{"compound": "low-density non-crystalline InGaZnO4 (mass density 4.75 g/cm³)", "system": "O atom (bonded to 1 In and 3 Zn; 3.15 Å from the defect) at two interstitial H from a split H2 (charge 0; as one H on metal and a hydroxyl; the metals nearest to either H are Zn at 1.9 Å, In at 1.9 Å, Ga at 2.4 Å, In at 2.5 Å and Zn at 3.2 Å)", "method": "r²SCAN", "remark": "such values missed their lab check; a learned potential made the glass", "¹⁷O quadrupolar coupling constant C_Q [MHz]": 1.69, "η (EFG)": 0.79}
{"compound": "2×1-reconstructed Si(100) with each dimer atom terminated by one H", "system": "reaction Si-H* + Co(iPr-amd)2 → Si-Co(iPr-amd)* + HiPr-amd (ligand exchange on a hydrogen-ended surface; iPr-amd = N,N'-diisopropylacetamidinato), cell cross-section 1.18 nm² parallel to the surface", "method": "rev-vdW-DF2//r2SCAN+rVV10", "remark": "not checked against measurements", "energy required to desorb the gaseous product [eV]": 1.38}